- SiO2 on Si(001), added S atom (bonded to 1 H at 1.34 Å and 1 Si at 2.12 Å with an angle of 100°; 0.7 Å into the amorphous SiO2 from the interface) at a Si dangling bond (backed by three Si, a model of the Pb1 centre) with added SH (charge 0; 0.4 Å into the amorphous SiO2 from the interface) in a stack: PBEsol ΔSCF on HSE06 geometries (remark: atoms' shifts narrowly missed their lab check; one small model of the interface) core-level S 2p3/2 binding energy (from the valence band maximum of Si, calibrated to one measured line) 162.15 eV
- α-quartz SiO2 (P3221), Se on O's site, net spin 1 μB at charge -1 and 0 μB at charge -2, in a metastable form at charge -2: HISS (remark: one charge is never the lowest (negative U); it has rearranged away from the named sites; one vibration describes it poorly; such barriers missed their lab check, and real ones can be far lower) classical capture barrier from the configuration-coordinate curves (electron capture at charge -1) 0.86 eV, Marcus capture barrier (electron capture at charge -1) 0.38 eV
- the second transition state in the aqueous cleavage of the Si-O bond of Si(CH3)(OCH3)(CH2OC(O)(C(CH3)(=CH2)))-OCH3 by OH⁻, 3 further explicit waters, etchant at 1 mol/L, associative path; at this point: Si-O breaks: ωB97M-V/SMD//B3LYP-D4 Si-O Wiberg bond order (bond to the leaving group) 0.16, intrinsic atomic orbital charge on the central Si 1.64 e, intrinsic atomic orbital charge on the leaving O -0.71 e
- amorphous In-Ga-Zn-O (In:Ga:Zn = 2:3:1), O atom (bonded to 1 In and 2 Ga; to 1 In, 2 Ga and 1 Zn without the defect; 3.48 Å from the defect) at interstitial H (charge +1; as a hydroxyl; nearest metals Ga at 2.4 Å, Ga at 2.5 Å, Ga at 2.8 Å, Ga at 2.8 Å and In at 3.2 Å): LAK on r2SCAN geometries (remark: such values missed their lab check; a learned potential made the glass) quadrupole coupling C_Q of ¹⁷O -3.45 MHz